Computed values

[HSE06] zinc-blende CdTe [F-43m], interstitial Al (remark: the guest may have taken a host atom's site): distance from the Al atom to its nearest neighbour, Cd (charge +1) = 2.63 Å